{"formula": "Sc2VO5", "sg": "Cmc21", "case": "(100) surface", "xc": "r2SCAN+rVV10", "surface energy [J m⁻²]": 1.00}
{"formula": "Ti2CoBeAl2", "sg": "Cmcm", "case": "(101) surface", "xc": "r²SCAN", "electron work function [eV]": 4.37}
{"formula": "ordered Ta₀.₈Nb₀.₂C", "sg": "#166", "xc": "r²SCAN", "calculated density [g cm⁻³]": 13.10, "energy relative to competing phases [meV/atom]": 36, "E_coh per atom [eV per atom]": 8.28, "electronic density of states at the Fermi level N(E_F) [per eV per atom]": 0.34}
{"formula": "Pd5AuSn2", "sg": "P4/mmm", "case": "(112) surface, slab: large", "xc": "r²SCAN", "r²SCAN ΔE_ads(H) [eV]": -0.60, "r²SCAN ΔE_ads(S) [eV]": -0.76, "r2SCAN adsorption energy of H relative to that of S [eV]": 0.16}